Simulation summary

alpha-cristobalite SiO2 (101) surface carrying 4.9 × 10¹⁴ single silanols/cm², band of the symmetric C-H stretch of CH3 bonded to C (mixed with the antisymmetric C-H stretch of CH3 bonded to N; one mode per cell) at the reacting site before the step O-Hf(NEtMe)(OH)2* + H2O → O-Hf(OH)3* + HNEtMe (earlier: Hf(NEtMe)4 binds at O-H and loses NEtMe as HNEtMe, then H2O replaces the grafted group's NEtMe with OH, releasing HNEtMe (twice)), simulation cell of 1.6 nm² by rev-vdW-DF2 → mean length of the stretching bonds 1.102 Å